First-principles data

* tetragonal Mg₃RhSc₄ (space group P4/mmm): DFT (PBEsol) (remark: doubtful) magnetic moment per atom 0.02 μB per atom
* FeTaF6 (space group Fm-3m): r2SCAN+rVV10 magnetic moment per atom 0.38 μB per atom